DFT results

Ir on Si's site in 3C-SiC (F-43m) (net spin 0 μB at charge +1 and 1 μB at charge 0) was studied in HSE06 hybrid DFT (remark: from an extrapolated curve; such barriers missed their lab check, and real ones can be far lower), where its classical activation energy for electron capture at charge +1, from the CC diagram equals 0.01 eV.